DFT results

r²SCAN+rVV10 predicts that butylphosphonic acid adsorbed on amorphous Ta2O5 with 4.7×10¹⁴ OH/cm² (1.27 nm² supercell) (remark: one patch of a glass that a learned potential made; the slab has a lower form) has an adsorption-induced dipole moment per cell, positive if its positive end points away from the surface of 0.23 e Å, a ΔZPE for adsorption of 0.08 eV and a ΔS_ads (harmonic, 250 °C, 1 bar) of -248 J/(mol K).
r²SCAN+rVV10 gives Sb6/MoS2 monolayer, freestanding, with 1 in 16 top S atoms vacant (energetically best arrangement flat on the substrate) (remark: the flat form isn't level) a shortest Sb-Sb distance in the cluster of 2.66 Å, a distance to the nearest surface S atom of 3.27 Å, a Bader charge transfer from the cluster to the support (positive when the cluster loses electrons) of 0.30 e, a net spin magnetization of the cluster by Hirshfeld partitioning of 0.1 μB and an adhesion energy relative to the free cluster frozen in its supported geometry (positive = bound) of 1.14 eV.